DFT results

* cubic niobium(II) oxide (NbO) in Pm-3m: r2SCAN volume-normalised absorption cross-section of a small spherical particle in water over 400–700 nm 18 μm²/μm³, volume-normalised absorption cross-section of a small spherical particle in water over 700–1350 nm 6.8 μm²/μm³